Computed values

Task: estimate the DFT (r2SCAN) result for the (100) surface of PbCd4Te5 (Imm2) (6.9 Å film).
Answer: ionization potential 5.18 eV

Q: What does DFT (LDA) give for a 2D slab of CdCl2 (R-3m) (1L)?
A: The ionization potential is 8.12 eV.

Task: estimate the DFT (r2SCAN) result for CrMgRbF6 (11-20) (P312) (film 5.2 angstroms in thickness).
Answer: ionization potential 6.82 eV

Q: What does TASK give for a 2D slab of NbAuS3 (P2_1/m) (1L)?
A: The ionization potential is 5.74 eV.

Task: estimate the hybrid DFT (HSE06) result for In4TlI5 (100) (Immm) (film 7.2 angstroms in thickness).
Answer: ionization potential 5.10 eV

Task: estimate the DFT (PBEsol) result for CuBa2P2O8 (001) (C2/m) (film 6.6 angstroms in thickness) (remark: not the ground state).
Answer: ionization potential 5.02 eV

Q: What does HSE12s+SOC give for AlIn4P2Sb3 (100) (C2) (film 4.9 angstroms in thickness) (remark: doubtful: the k-mesh, or the interpolation on it, may be too coarse)?
A: The ionization potential is 4.60 eV.

Task: estimate the DFT (PBEsol) result for the (010) surface of YBiO4 (C2/c) (11.0 Å film).
Answer: ionization potential 7.05 eV

Q: What does r²SCAN+D3(BJ)-ATM give for a neutral selenium antisite on the tellurium site in a sheet of ordered MoSe1.5Te0.5 (36-atom simulation cell) (remark: doubtful)?
A: The ionization potential is 5.62 eV.

Task: estimate the MGGAC result for the (11-20) surface of CsGeSbBr6 (P312) (10.8 Å film).
Answer: ionization potential 6.68 eV

Q: What does WC give for Ga2BP3 (11-20) (P3m1) (film 7.3 angstroms in thickness)?
A: The ionization potential is 5.39 eV.

Q: What does DFT (PBEsol) give for PtY2Te (11-20) (R3m) (film 6.2 angstroms in thickness)?
A: The ionization potential is 3.41 eV.

Task: estimate the MS0 result for CaGeSeO6 (11-20) (P312) (film 7.3 angstroms in thickness).
Answer: ionization potential 7.34 eV

Task: estimate the HISS result for the (110) surface of MgSiO3 post-perovskite (Cmcm) (10.3 Å film).
Answer: ionization potential 7.84 eV

Task: estimate the HSE06+D3(BJ) result for a 2D slab of kermesite (Sb2OS2) (1L).
Answer: ionization potential 5.85 eV

Q: What does HSE12 give for tetragonal NbYO4 (001) (I4_1/a) (film 13.6 angstroms in thickness)?
A: The ionization potential is 8.68 eV.

Q: What does AM05 give for the (10-10) surface of Tl2ZrF6 (P-3m1) (5.3 Å film)?
A: The ionization potential is 7.29 eV.

Q: What does HSE06+D3 give for a 2D slab of TiS2 (P6_3mc) (3 monolayers) (remark: doubtful)?
A: The ionization potential is 6.24 eV.

Q: What does DFT (PBEsol) give for K4H3F (100) (I4/mmm) (film 5.5 angstroms in thickness)?
A: The ionization potential is 3.72 eV.

Task: estimate the HISS result for a sheet of Ga2S3 (Cmc21) (1 layer).
Answer: ionization potential 7.69 eV

Q: What does HISS+SOC give for α-UO3 (10-10) (P-3m1) (film 19.5 angstroms in thickness)?
A: The ionization potential is 8.89 eV.

Q: What does vdW-DF3-opt1 give for InZnAgTe3 (010) (Cm) (film 8.9 angstroms in thickness)?
A: The ionization potential is 5.30 eV.

Q: What does DFT (r2SCAN) give for a 2D slab of PtMnSe4 (C2/m) (1L) (remark: not the ground state)?
A: The ionization potential is 5.53 eV.

Q: What does HSE06+D3 give for a 2D slab of TaOI2 (C2/m) (1L)?
A: The ionization potential is 5.65 eV.